Formula	Case	Method	Remark	Result
interstitial F in amorphous In-Zn oxide (In:Zn = 1:5)	at a site where it rests at charge -1 as a fluoride ion, with F bonded to Zn at 1.94 Å, In at 2.31 Å, Fermi level at the conduction band minimum, against ½F2	DD-PBE0	a learned potential made the glass; not checked against measurements; one site in one model	formation energy (charge -1) -3.68 eV
amorphous indium gallium zinc oxide with an atomic ratio of In:Ga:Zn = 1:3:6	O atom (bonded to 1 Ga and 3 Zn; 3.38 Å from the defect) at interstitial H (charge +1; as a hydroxyl; nearest metals Zn at 2.2 Å, Zn at 2.4 Å, Zn at 2.4 Å, Ga at 2.6 Å and Zn at 2.8 Å)	LAK on r²SCAN geometries	such values missed their lab check; a learned potential made the glass; includes a lasting rearrangement of the glass	quadrupole coupling C_Q of ¹⁷O -2.47 MHz
reaction Ru(C2H5)Cp(CO)2* → Ru(C2H4)Cp(CO)2* + H* on Ru(10-15)	-	RPBE//rev-vdW-DF2	-	activation barrier from the adsorbed reactant 1.22 eV; energy of the transition state relative to the gas-phase reactant 0.53 eV
clean Si0.25Ge0.75(001) 2x1	reaction BH3(g) → BH2* + H* (dissociative adsorption) at the two atoms of one dimer (bare Si and bare Si), 2.51 nm² supercell	RPBE//r²SCAN+rVV10	not checked against measurements; one random arrangement of the alloy	adsorption energy before reaction (negative if bound) -1.60 eV; reaction energy (from the separated reactants to the product) -1.54 eV
amorphous HfO2 with 6.7 OH/nm²	reaction [C2H5S]* + Hf(NMe2)4 → NMe2* + [C2H5S]Hf(NMe2)3 (Hf(NMe2)4 = tetrakis(dimethylamido)hafnium) at a full inhibitor layer of ethanethiol (bound by EtSH + OH* → C2H5S* + H2O; 3.3 per nm²), less one molecule per cell,, cell footprint 1.19 nm², gas pressure set to 10 Pa	transition-state theory on ωB97M-V//r²SCAN+rVV10	not checked against measurements; an unconfirmed saddle; one patch of a glass that a learned potential made; with estimated vibrations	log10 of the rate constant of the reaction from the adsorbed state in s⁻¹ (250 °C) 0.4
gaseous Mg(OH)	name: hydroxomagnesium	r²SCAN-D4//ωB97X-D3(BJ)	not checked against measurements	vertical ionization energy 7.55 eV; adiabatic ionization energy 7.48 eV; vertical electron affinity 0.93 eV; adiabatic electron affinity 1.00 eV; anion vertical detachment energy 1.05 eV
C at the Σ13 (431)[-111] STGB in bcc Mo	ground-state interstitial site, Γ = 1/1.01 atoms/nm²	r²SCAN	this method missed its lab check	segregation energy from an interstitial site in bulk Mo (negative if bound) -1.77 eV
one H2 molecule on free-standing graphene with a divacancy whose 4 rim atoms are replaced by N	-	rev-vdW-DF2 on r²SCAN+rVV10 geometries	r2SCAN+rVV10 missed its lab check on the few such cases measured; the molecule can also react with the sheet	adsorption energy (in its physisorption well, negative if bound) -0.103 eV
otherwise hydrogen-terminated Si(110) surface	gain peak (mostly the Si-H stretch of SiH bonded to three Si) in the infrared difference spectrum (after less before, reacting groups only, field normal to the surface, 20 cm-1 line width) of the step NH3(g) → NH2* + H* (at two bonded surface atoms (bare Si and bare Si)), 1.3 nm² surface cell	r²SCAN+rVV10	the product may have lower forms	harmonic wavenumber 2145 cm-1
substitutional F on the O site in amorphous In-Zn-O (In:Zn = 5:1)	on a fourfold-coordinated O site with In neighbors at 2.08, 2.17, 2.28 and 2.29 Å in the defect-free host	HSE	a learned potential made the glass; not checked against measurements; one site in one model	reaction energy of filling the O vacancy (negative if favourable) (from ½F2, charge +2 when empty and +1 when filled, Fermi level at the conduction band minimum) -2.89 eV
amorphous InGaZnO4 (cooled at 270 K/ps)	H atom (neighbours Zn at 1.69 Å (which has 3 O), Ga at 1.71 Å (4 O); nearest O at 2.50 and 2.65 Å) at an O vacancy holding two H (charge +2; as one H on metal and a hydroxyl; the missing O was bonded to 1 In, 1 Ga and 2 Zn; nearest metals Ga at 1.8 Å, Zn at 2.1 Å, In at 2.3 Å, Zn at 2.5 Å and Zn at 3.3 Å)	HSE06 on r²SCAN geometries	such values missed their lab check, which had only other elements; a learned potential made the glass	quadrupole coupling C_Q of ²H 0.085 MHz; field-gradient asymmetry η 0.10
transition state on the gas-phase abstraction pathway from SiCl(CH3)3 + H to SiCl(CH2)(CH3)2 + H2	on the S = 1/2 spin surface	ωB97X-D3(BJ)	-	magnitude of the imaginary frequency 1445 cm-1; total Hirshfeld charge on the first reactant's atoms 0.02 e; net spin population on the first reactant's atoms 0.59